Computed values

Within r²SCAN+rVV10, the (10-10) face of scandium oxysulfide (Sc2O2S) (P6_3/mmc) is found to have an IP of 6.01 eV.

Within r2SCAN, Mg2HgTe3 (010) (Cc) is found to have an IP of 5.85 eV.

LaIn3S6 (10-1) (P2_1/m) was studied in r2SCAN, where its IP equals 6.23 eV.

TiP2S6 (110) (Fdd2) was studied in r²SCAN+rVV10, where its IP equals 6.19 eV.

Within r²SCAN+rVV10, BaAs2P (110) (C2/m) is found to have an IP of 3.39 eV.

HgCd2Te2Se (110) (Cmc2_1) was studied in r²SCAN+rVV10, where its IP equals 5.61 eV.

Al2Si2O7 (11-1) (C2/c) was studied in r²SCAN+rVV10, where its IP equals 8.35 eV.

HgZnSe2 (11-20) (R3m) was studied in r²SCAN+rVV10, where its IP equals 5.63 eV.

The (100) surface of NaCrF4 (P21/c) was studied in r²SCAN+U, where its IP equals 6.73 eV.

Within r2SCAN, RbSrCl3 (0001) (R-3) is found to have an IP of 6.70 eV.

RbH3P2O6 (11-1) (P-1) was studied in r²SCAN+rVV10, where its IP equals 6.82 eV.

The (110) surface of zinc-blende GaAs (F-43m) was studied in r2SCAN, where its IP equals 5.15 eV. Measurements on the (110) surface of GaAs (F-43m) find an ionisation energy of 5.49 eV ((110) face, photothreshold).

The (010) surface of SrCa3Hf4O12 (Pm) was studied in r2SCAN, where its IP equals 4.76 eV.

Ca2H3Br (10-11) (P-3m1) was studied in r2SCAN, where its IP equals 4.12 eV.

Within r²SCAN+rVV10, SiSeS (100) (P2_1/c) is found to have an IP of 6.45 eV.

InPS4 (100) (I-4) was studied in r2SCAN, where its IP equals 6.58 eV.

Within r2SCAN, tetragonal Rb2KScF6 (100) is found to have an IP of 7.80 eV.

The (100) face of titanium oxysulfate (TiO(SO4)) (P2_12_12_1) was studied in r2SCAN, where its IP equals 9.07 eV.

In2GeTe (110) (I-42d) was studied in r2SCAN, where its IP equals 4.81 eV.

The (001) surface of Hg3ZnTe4 (I-42m) was studied in r2SCAN, where its IP equals 5.27 eV.

The (010) surface of Zn3TeS2 (Cc) was studied in r2SCAN, where its IP equals 5.86 eV.

chalcopyrite AuInTe2 (110) was studied in r²SCAN+rVV10, where its IP equals 4.99 eV.

Cu2CdGeTe2Se2 (100) (C2) was studied in r2SCAN, where its IP equals 4.88 eV.

KInSe2 (110) (I4/mcm) was studied in r²SCAN+rVV10, where its IP equals 3.75 eV.